First-principles data

* FrLiHgS2 (I-4m2), In substituting for Hg, 11.1% In: DFT-r2SCAN (remark: doubtful) total magnetization of the cell 0.496 μ_B, maximum local spin moment 0.027 μ_B
* La4CuO7 (C2/m): r2SCAN+SOC density of states within about 0.4 eV of the Fermi energy 0.060 states/eV per atom
* Ni3AuInBi (P3m1), (11-20) surface, 4.4 Å film: DFT-r2SCAN average nearest-neighbor distance 2.552 Å, film thickness (nucleus to nucleus) 3.455 Å, shortest interatomic contact 2.513 Å
* Ga2Mg6Sr (P4/mmm), neutral V_Sr, 36-atom cell: BEEF-vdW density of states within about 0.4 eV of the Fermi energy 0.436 states/eV per atom
* Hf3S6Se2Zr (P3m1), neutral V_S (site 3 of 6), 48-atom cell, from the pure elements: r2SCAN+D3(BJ) E_form 4.69 eV
* Fr2Se (Fm-3m), (110) surface, 11.9 Å film: DFT-HSE06 theoretical minimum direct band gap 1.948 eV
* Al2As2Ga3InSb4 (P1): DFT-PBEsol onset of the high-absorption region (α ≥ 10/μm) 1.474 eV, reflectance (589 nm) 43.86 %, refractive index at 589 nm 4.239, imaginary part of the refractive index at 589 nm 1.661, refractive index at 193 nm 0.748, imaginary part of the refractive index at 193 nm 2.255
* Fe6Ga2B (P-62m): PET-OMat-S (machine-learned potential) C44 97.88 GPa, ν (Hill average) 0.280, aggregate compressional wave velocity VP 5.423 km/s, aggregate shear-wave velocity VS 2.996 km/s, Debye temperature (elastic) 440.0 K